## TaMo2CN2 (Cm)
DFT (r2SCAN) results
average distance from the Mo site to its 6 nearest neighbors: 2.199 Å